Calculated properties

Q: What does r²SCAN give for bulk Si (Fd-3m) containing Al_Si defects at a site fraction of 1.56% (7.7×10²⁰ cm⁻³) (periodic neutral impurities, r2SCAN lattice of the undoped host, spin-orbit coupling neglected) (remark: the same calculation in HSE06 missed its lab check)?
A: The calculated dopant-induced band-gap change ΔE_g between host-derived band edges is -0.068 eV.

Task: estimate the LAK on r2SCAN geometries result for InP:C (F-43m, N_C = 3.1×10²⁰ cm⁻³, 1.56% of P sites) (periodically repeated neutral impurity, at the pure host's r2SCAN+rVV10 lattice constants, SOC not included) (remark: the same calculation in HSE06 missed its lab check).
Answer: calculated dopant-induced band-gap change ΔE_g between host-derived band edges -0.069 eV

Q: What does TASK on r2SCAN geometries give for InAs:Se (F-43m, N_Se = 5.6×10²⁰ cm⁻³, 3.12% of As sites) (periodically repeated neutral impurity, at the pure host's r2SCAN+rVV10 lattice constants, SOC not included) (remark: the same calculation in HSE06 missed its lab check)?
A: The calculated dopant-induced band-gap change ΔE_g between host-derived band edges is -0.014 eV.

Q: What does r²SCAN give for SiGe (F-43m) with N on 6.25% of the Ge sites (1.5×10²¹ cm⁻³) (ordered alloy, periodic array of neutral dopants, at the undoped r2SCAN lattice, site symmetry 3m, no spin-orbit coupling) (remark: not checked against measurements; another form is close in energy, and other methods may prefer it; other states lie between the host-like edges)?
A: The calculated dopant-induced band-gap change ΔE_g between host-derived band edges is 0.036 eV.

Q: What does HSE06 on r2SCAN geometries give for Br-doped SnO2 (P42/mnm, 3.12% of O sites substituted, 1.7×10²¹ cm⁻³) (periodic array of neutral dopants, at the undoped r2SCAN lattice, site symmetry m, no spin-orbit coupling) (remark: this method missed its lab check; another form is close in energy, and other methods may prefer it)?
A: The calculated dopant-induced band-gap change ΔE_g between host-derived band edges is -0.183 eV.

Q: What does r²SCAN give for B-doped Si3Ge (P-4m2, 3.12% of Ge sites substituted, 3.8×10²⁰ cm⁻³) (atomically ordered alloy, neutral dopants on a regular lattice, r2SCAN cell of the dopant-free crystal, SOC off) (remark: the same calculation in HSE06 missed its lab check)?
A: The calculated dopant-induced band-gap change ΔE_g between host-derived band edges is 0.005 eV.

Task: estimate the LAK on r2SCAN geometries result for SiGe (F-43m) with Sb on 1.56% of the Ge sites (3.7×10²⁰ cm⁻³) (ordered alloy, periodic array of neutral dopants, at the undoped r2SCAN lattice, no spin-orbit coupling) (remark: the same calculation in HSE06 missed its lab check).
Answer: calculated dopant-induced band-gap change ΔE_g between host-derived band edges -0.012 eV

Q: What does LAK on r2SCAN geometries give for GaAs:Bi (F-43m, N_Bi = 3.4×10²⁰ cm⁻³, 1.56% of As sites) (periodic neutral impurities, r2SCAN lattice of the undoped host, spin-orbit coupling neglected) (remark: the same calculation in HSE06 missed its lab check)?
A: The calculated dopant-induced band-gap change ΔE_g between host-derived band edges is -0.054 eV.

Task: estimate the r²SCAN result for In-doped Si3Ge (P-4m2, 0.694% of Si sites substituted, 2.5×10²⁰ cm⁻³) (ordered alloy, periodic array of neutral dopants, site beside 2 Si and 2 Ge, at the undoped r2SCAN lattice, site symmetry mm2, no spin-orbit coupling) (remark: the same calculation in HSE06 missed its lab check; another form is close in energy, and other methods may prefer it).
Answer: calculated dopant-induced band-gap change ΔE_g between host-derived band edges -0.079 eV

Task: estimate the LAK on r2SCAN geometries result for Sn-doped Si3Ge (P-4m2, 3.12% of Ge sites substituted, 3.8×10²⁰ cm⁻³) (atomically ordered alloy, neutral dopants on a regular lattice, r2SCAN cell of the dopant-free crystal, SOC off) (remark: the same calculation in HSE06 missed its lab check).
Answer: calculated dopant-induced band-gap change ΔE_g between host-derived band edges -0.022 eV

Task: estimate the HSE06 on r2SCAN geometries result for InP:Cd (F-43m, N_Cd = 7.3×10²⁰ cm⁻³, 3.7% of In sites) (periodically repeated neutral impurity, at the pure host's r2SCAN+rVV10 lattice constants, SOC not included) (remark: this method missed its lab check).
Answer: calculated dopant-induced band-gap change ΔE_g between host-derived band edges -0.059 eV

Q: What does TASK on r2SCAN geometries give for GaN (P63mc) with S on 2.08% of the N sites (9.2×10²⁰ cm⁻³) (periodic array of neutral dopants, at the undoped r2SCAN lattice, no spin-orbit coupling) (remark: the same calculation in HSE06 missed its lab check)?
A: The calculated dopant-induced band-gap change ΔE_g between host-derived band edges is 0.009 eV.

Task: estimate the TASK on r2SCAN geometries result for R3m-structured InGaZnO4 with 7.7×10²⁰ Sn atoms per cubic centimeter in place of 6.25% of its Zn atoms (non-SOC calculation, crystal with distinct Ga and Zn layers, ordered array of charge-neutral dopants, undoped lattice constants from r2SCAN) (remark: not checked against measurements; its carriers just fill a band of the ordered array, and might be free in a random alloy).
Answer: calculated dopant-induced band-gap change ΔE_g between host-derived band edges -0.174 eV

Q: What does r²SCAN give for GaAs:Si (F-43m, N_Si = 6.9×10²⁰ cm⁻³, 3.12% of As sites) (periodic neutral impurities, r2SCAN lattice of the undoped host, spin-orbit coupling neglected) (remark: the same calculation in HSE06 missed its lab check)?
A: The calculated dopant-induced band-gap change ΔE_g between host-derived band edges is -0.010 eV.

Q: What does LAK on r2SCAN geometries give for C-doped SiGe (F-43m, 6.25% of Ge sites substituted, 1.5×10²¹ cm⁻³) (atomically ordered alloy, neutral dopants on a regular lattice, r2SCAN cell of the dopant-free crystal, SOC off) (remark: the same calculation in HSE06 missed its lab check; other states lie between the host-like edges)?
A: The calculated dopant-induced band-gap change ΔE_g between host-derived band edges is -0.018 eV.

Task: estimate the TASK on r2SCAN geometries result for ZnO (P63mc) with Y on 6.25% of the Zn sites (2.6×10²¹ cm⁻³) (periodic array of neutral dopants, at the undoped r2SCAN lattice, no spin-orbit coupling) (remark: the same calculation in HSE06 missed its lab check).
Answer: calculated dopant-induced band-gap change ΔE_g between host-derived band edges -0.084 eV

Q: What does TASK on r2SCAN geometries give for InGaZnO4:Lu (R3m, 25% substitution on the Zn site, [Lu] = 3.1×10²¹ cm⁻³) (non-SOC calculation, crystal with distinct Ga and Zn layers, ordered array of charge-neutral dopants, undoped lattice constants from r2SCAN) (remark: the same calculation in HSE06 missed its lab check)?
A: The calculated dopant-induced band-gap change ΔE_g between host-derived band edges is 0.408 eV.

Task: estimate the r²SCAN result for Si3Ge:P (space group P-4m2, 12.5% of Ge sites, [P] = 1.5×10²¹ cm⁻³) (atomically ordered alloy, neutral dopants on a regular lattice, r2SCAN cell of the dopant-free crystal, SOC off) (remark: the same calculation in HSE06 missed its lab check).
Answer: calculated dopant-induced band-gap change ΔE_g between host-derived band edges -0.019 eV

Q: What does HSE06 on r2SCAN geometries give for InAs:C (F-43m, N_C = 5.6×10²⁰ cm⁻³, 3.12% of As sites) (periodically repeated neutral impurity, at the pure host's r2SCAN+rVV10 lattice constants, SOC not included) (remark: this method missed its lab check)?
A: The calculated dopant-induced band-gap change ΔE_g between host-derived band edges is -0.104 eV.

Task: estimate the TASK on r2SCAN geometries result for GaAs (F-43m) with Cd on 3.7% of the Ga sites (8.1×10²⁰ cm⁻³) (periodic array of neutral dopants, at the undoped r2SCAN lattice, no spin-orbit coupling) (remark: the same calculation in HSE06 missed its lab check).
Answer: calculated dopant-induced band-gap change ΔE_g between host-derived band edges -0.112 eV

Task: estimate the TASK on r2SCAN geometries result for InGaZnO4:Ca (R3m, 11.1% substitution on the Zn site, [Ca] = 1.4×10²¹ cm⁻³) (non-SOC calculation, crystal with distinct Ga and Zn layers, ordered array of charge-neutral dopants, undoped lattice constants from r2SCAN) (remark: the same calculation in HSE06 missed its lab check).
Answer: calculated dopant-induced band-gap change ΔE_g between host-derived band edges 0.164 eV

Q: What does TASK on r2SCAN geometries give for β-Ga2O3:F (C2/m, [F] = 9.5×10²⁰ cm⁻³, on 1.67% of O sites) (r2SCAN cell dimensions of the dopant-free crystal, periodic neutral dopants, site 3-fold coordinated by Ga (1 of these tetrahedral), local point group m, spin-orbit effects excluded) (remark: the same calculation in HSE06 missed its lab check; another form is close in energy, and other methods may prefer it)?
A: The calculated dopant-induced band-gap change ΔE_g between host-derived band edges is -0.077 eV.

Task: estimate the r²SCAN result for InGaZnO4:Ta (R3m, 11.1% substitution on the In site, [Ta] = 1.4×10²¹ cm⁻³) (non-SOC calculation, crystal with distinct Ga and Zn layers, ordered array of charge-neutral dopants, undoped lattice constants from r2SCAN) (remark: the same calculation in HSE06 missed its lab check; its carriers are neither clearly free nor bound).
Answer: calculated dopant-induced band-gap change ΔE_g between host-derived band edges -0.045 eV

Task: estimate the r²SCAN result for R3m-structured InGaZnO4 with 7.7×10²⁰ Y atoms per cubic centimeter in place of 6.25% of its Ga atoms (non-SOC calculation, crystal with distinct Ga and Zn layers, ordered array of charge-neutral dopants, undoped lattice constants from r2SCAN) (remark: the same calculation in HSE06 missed its lab check).
Answer: calculated dopant-induced band-gap change ΔE_g between host-derived band edges 0.071 eV

Task: estimate the r²SCAN result for SiGe (F-43m) with Sb on 0.926% of the Ge sites (2.2×10²⁰ cm⁻³) (ordered alloy, periodic array of neutral dopants, at the undoped r2SCAN lattice, no spin-orbit coupling) (remark: the same calculation in HSE06 missed its lab check).
Answer: calculated dopant-induced band-gap change ΔE_g between host-derived band edges -0.009 eV

Q: What does LAK on r2SCAN geometries give for InGaZnO4:Lu (R3m, 11.1% substitution on the In site, [Lu] = 1.4×10²¹ cm⁻³) (non-SOC calculation, crystal with distinct Ga and Zn layers, ordered array of charge-neutral dopants, undoped lattice constants from r2SCAN) (remark: the same calculation in HSE06 missed its lab check)?
A: The calculated dopant-induced band-gap change ΔE_g between host-derived band edges is 0.125 eV.

Q: What does TASK on r2SCAN geometries give for SiGe:Sn (F-43m, N_Sn = 7.3×10²⁰ cm⁻³, 3.12% of Si sites) (atomically ordered alloy, neutral dopants on a regular lattice, r2SCAN cell of the dopant-free crystal, SOC off) (remark: the same calculation in HSE06 missed its lab check)?
A: The calculated dopant-induced band-gap change ΔE_g between host-derived band edges is -0.039 eV.

Q: What does LAK on r2SCAN geometries give for bulk Si (Fd-3m) containing Sb_Si defects at a site fraction of 0.781% (3.9×10²⁰ cm⁻³) (periodic neutral impurities, r2SCAN lattice of the undoped host, spin-orbit coupling neglected) (remark: the same calculation in HSE06 missed its lab check)?
A: The calculated dopant-induced band-gap change ΔE_g between host-derived band edges is -0.015 eV.

Task: estimate the LAK on r2SCAN geometries result for Si3Ge (P-4m2) with Ga on 2.08% of the Si sites (7.5×10²⁰ cm⁻³) (ordered alloy, periodic array of neutral dopants, site beside 2 Si and 2 Ge, at the undoped r2SCAN lattice, site symmetry mm2, no spin-orbit coupling) (remark: the same calculation in HSE06 missed its lab check; another form is close in energy, and other methods may prefer it).
Answer: calculated dopant-induced band-gap change ΔE_g between host-derived band edges -0.062 eV

Q: What does r²SCAN give for InGaZnO4:Al (R3m, 11.1% substitution on the Ga site, [Al] = 1.4×10²¹ cm⁻³) (non-SOC calculation, crystal with distinct Ga and Zn layers, ordered array of charge-neutral dopants, undoped lattice constants from r2SCAN) (remark: the same calculation in HSE06 missed its lab check)?
A: The calculated dopant-induced band-gap change ΔE_g between host-derived band edges is 0.053 eV.

Q: What does r²SCAN give for β-Ga2O3:Ge (C2/m, [Ge] = 6.3×10²⁰ cm⁻³, on 1.67% of Ga sites) (uncharged dopants in a regular array, each next to 4 oxygen atoms, r2SCAN lattice as before doping, mirror-only site symmetry, SOC ignored) (remark: the same calculation in HSE06 missed its lab check; another form is close in energy, and other methods may prefer it)?
A: The calculated dopant-induced band-gap change ΔE_g between host-derived band edges is -0.049 eV.

Task: estimate the HSE06 on r2SCAN geometries result for SiGe:Sn (F-43m, N_Sn = 8.7×10²⁰ cm⁻³, 3.7% of Ge sites) (atomically ordered alloy, neutral dopants on a regular lattice, r2SCAN cell of the dopant-free crystal, SOC off) (remark: this method missed its lab check).
Answer: calculated dopant-induced band-gap change ΔE_g between host-derived band edges -0.033 eV